* Ba2CaReO6 in P-1, (100) surface, ending in Ca over BaO2: r²SCAN electron work function 2.4 eV
* (100) intermetallic Sr11In3Ga4 surface in Fm-3m, top layer 4 Sr, then 4 Sr and 4 Ga: r²SCAN electron work function 2.4 eV
* Sc4Ir7Ge6 (scandium iridium germanide) in Im-3m, (110) surface plane, top layer 2 Ir, then 2 Ge: r²SCAN electron work function 4.9 eV
* (0001) shandite Ni3Pb2S2 surface, top layer S, then Ni3Pb: r²SCAN electron work function 5.3 eV